- hydroxylated α-cristobalite SiO2(101) (single silanols, 4.9 OH/nm²), gain peak (mostly the rock of CH3 bonded to C) in the infrared difference spectrum (after less before, reacting groups only, field normal to the surface, 20 cm-1 line width) of the step O-H* + Hf(NEt2)4 → O-Hf(NEt2)3* + HNEt2, cell area 1.6 nm²: r²SCAN+rVV10 (remark: not checked against measurements; the product may have lower forms) integrated absorption intensity A gained per cell, as for one IR line of equal height 27 km/mol
- H-terminated Si(100)-(2×1) (one H per dimer atom), gain peak (mostly the twist of CH2 bonded to two C) in the infrared difference spectrum (after less before, reacting groups only, field normal to the surface, 20 cm-1 line width) of the step Si-H* + Ru(EtCp)(dmpd) → Si-Ru(EtCp)* + Hdmpd (dmpd = 2,4-dimethylpentadienyl), cell area 1.2 nm²: r²SCAN+rVV10 (remark: not checked against measurements; the product may have lower forms) integrated absorption intensity A gained per cell, as for one IR line of equal height 2.1 km/mol